DFT results

compound & case & method & remark & E$_{ads}$ before reaction (negative = bound) [eV] \\
\hline
chlorine-terminated Si(111) surface & reaction SiH2(g) + Cl* → SiH2Cl* (insertion in a surface bond) at a surface Si atom, 1.15 nm² cell & HSE06-D3(BJ)//r2SCAN+rVV10 & not checked against measurements; a structure isn't fully relaxed; other bonds change too & -0.85 \\